## ordered W₀.₅Mo₀.₅S₂ (space group Pm), two-dimensional (2D) nanosheet, 3L
PBE+D3(BJ) results
cleavage energy: 0.6 J/m²

## Bi3 Sb1 Se1 Te5 (space group Cm)
DFT (LDA) results
ΔHf: -0.2 eV per atom

## Cd2SSe (space group P1), P substituting for S (site 1 of 3), 1 in 6
vdW-DF results
computed widest gap in the density of states around EF: 0.941 eV
computed energy of the lowest unoccupied state relative to the highest occupied state: 0.000 eV

## C1 N1 Ti1 V1 (space group P4/mmm), neutral nitrogen vacancy, 32-site supercell
DFT-PBEsol results
DOS within ~0.4 eV of EF: 0.529 states/eV per atom

## α-cristobalite aluminum phosphate
DFT-PBEsol results
ΔHf: -2.7 eV per atom
observed: AlPO4 (phase not stated): formation enthalpy = -1733.8 kJ/mol (single crystal, 298 K)

## Pb2MgSeTe2 (space group I4mm), (110) surface, 9.4 Å film
DFT-PBEsol results
E_vac − E_CBM: 3.9 eV

## ordered Cd₀.₇₅Hg₀.₂₅Te (space group Pm), neutral antisite mercury on the cadmium sublattice (site 2 of 3), 32-site supercell
DFT-PBEsol results
computed energy of the lowest unoccupied state relative to the highest occupied state: 0.139 eV

## Au2 In3 Sn1 (space group R3m), neutral indium vacancy (site 3 of 3), 24-site supercell
DFT-PBEsol results
remark: doubtful
DOS within ~0.4 eV of EF: 0.355 states/eV per atom

## FeAs2 (space group Pnnm), (010) surface, 11.7 Å film
rSCAN results
remark: doubtful
IP: 5.1 eV

## Cl1 F1 Li2(110) slab (space group P4/mmm), film thickness 4.8 Å
HSE06@PBE results
remark: doubtful: the cells may differ in a second way, such as a distortion that only some of them made, so their differences needn't come from the stated change
computed min. direct gap: 7.785 eV

## In1 N6 Sc2 Y3, film, in (010) orientation,, thickness ≈ 7 Å, indexed as {110} in the underlying tetragonal cell, La substituted for the outermost Y
AM05 results
E_vac − E_CBM: 1.2 eV

## HfZr4N5 (space group I4/m), O substituting for N (next to 2 Hf and 4 Zr), 1 in 20
DFT-PBE results
DOS within ~0.4 eV of EF: 0.339 states/eV per atom